| formula | symmetry | system | theory | remark | result | observed |
|---|---|---|---|---|---|---|
| Co4GeSi3 | R3 | - | GFN1-xTB (tight binding) | - | volume 11.6 Å³ per atom | - |
| SnCSe4 | C2/m | - | DFT-PBEsol | - | density of states within about 0.4 eV of the Fermi level 0.386 states/eV per atom | - |
| trigonal SrBa2O3 | P-3m1 | at 2 GPa | DFT-PBE | - | change in volume -2.569 % | - |
| Ruddlesden-Popper Fe2Sr3O6 | - | +2.4% biaxial strain in the (110) plane | rigid-ion Morse (force field) | - | energy relative to the unstrained cell 11.57 meV/atom; mean in-plane stress, positive in tension 5.298 GPa | - |
| monoclinic TiSiC2 | Cm | -2.4% biaxial strain in the (001) plane | PET-OMat-S (machine-learned potential) | - | energy relative to the unstrained cell 13.95 meV/atom; mean in-plane stress, positive in tension -7.972 GPa | - |
| monoclinic Nb3Zr2C2N3 | Cm | +3% uniaxial strain along [100] | DFT-PBEsol | - | density of states at the Fermi level 0.363 states/eV per atom; energy relative to the unstrained cell 11.59 meV/atom; uniaxial stress, positive in tension 10.62 GPa | - |
| monoclinic AlGa2In3P6 | Cm | +2% uniaxial strain along [100] | GFN1-xTB (tight binding) | - | volume 24.2 Å³ per atom | - |
| B2 ScMg | - | - | optB88-vdW | - | density of states within about 0.2 eV of the Fermi level 1.255 states/eV per atom; mean Fermi velocity 2.968 10⁵ m/s | - |
| tetragonal ZrHfSr2O6 | P4/mmm | at 5 GPa | RPBE | - | calculated band gap 3.54 eV | - |
| tetragonal CuNiV2Sc2 | P4/mmm | on the lattice of Sc2V2NiAg | DFT-PBEsol | - | mean distance to the nearest neighbour 2.714 Å; mean distance from the Cu site to its 12 nearest neighbours 2.909 Å | - |
| tetragonal SnRuBa2O6 | P4/mmm | +1% uniaxial strain along [100] | revTPSS | - | net moment 0.21 μB per atom | - |
| monoclinic Sn2SSe | P2_1/m | - | DFT-PBEsol | - | volume 24.6 Å³ per atom | - |
| orthorhombic TaZrHf2O8 | Pmm2 | +1% biaxial strain in the (001) plane | DFT-PBE | - | longest distance from Ta to its first shell of neighbours 2.059 Å; strain normal to the (001) plane -0.432 % | - |
| L12 Al3Lu | Pm-3m | on the lattice of LuGa3 | DFT-PBE | - | Drude plasma energy (mean over directions) 6.046 eV; resistivity times mean free path, ρλ (mean over directions) 12.27 10⁻¹⁶ Ω m²; Poisson's ratio (Hill average) 0.182; longitudinal speed of sound in a polycrystal 5.181 km/s; transverse speed of sound in a polycrystal 3.231 km/s; elastic Debye temperature 398.8 K | - |
| monoclinic Sn3GeSi2N8 | Pm | -1% biaxial strain in the (100) plane | DFT-PBE | - | longest distance from N to its first shell of neighbours 2.084 Å; strain normal to the (100) plane 0.704 % | - |
| C15 PbAu2 | - | +3.6% biaxial strain in the (110) plane, other dimensions held | DFT (r2SCAN) | doubtful | energy relative to the unstrained cell 31.65 meV/atom | - |
| orthorhombic HgCdPCl | Pmm2 | -2.4% biaxial strain in the (010) plane | DFT-PBE | - | volume 28.4 Å³ per atom | - |
| orthorhombic Sn2LuCsO6 | Amm2 | at 1.5 GPa | revTPSS | - | volume 13.4 Å³ per atom | - |
| cubic AgCr2O4 | Fd-3m | - | DFT (r2SCAN) | - | net moment 0.71 μB per atom | - |
| TiSi | Cmmm | - | DFT (LDA) | - | lattice constant a 3.578 Å; lattice constant b 4.098 Å; lattice constant c 3.768 Å; density 4.565 g/cm³; mean distance to the nearest neighbour 2.598 Å | TiSi (orthorhombic, Pnma): density 4.32 g/cm³ (theoretical density) |
| monoclinic Ti3Hf3CN5 | P2/m | - | PET-MAD-S 1.6 (machine-learned potential) | - | lowest optical phonon at the zone centre (negative if imaginary) 105.2 cm⁻¹ | - |
| rhombohedral SbBN2 | R3 | - | r2SCAN+D4 | - | calculated band gap 2.75 eV | - |
| tetragonal SrNa4Se2F2 | P4/mmm | - | PBE+D3(BJ) | without LO-TO splitting | top optical phonon 282 cm⁻¹ | - |
| Mo (molybdenum) | - | - | PW91 | - | density of states within about 0.2 eV of the Fermi level 0.630 states/eV per atom; mean Fermi velocity 7.963 10⁵ m/s | - |